Computed values

Task: estimate the r²SCAN+rVV10 result for the reaction SiH4(g) + Cl* → SiH3* + HCl(g) (exchange with a surface group; the two bonds swap partners) at a surface Ge atom on Cl-terminated Ge(111) (A = 1.25 nm² per surface cell).
Answer: length of the new Si-Ge bond in the product 2.41 Å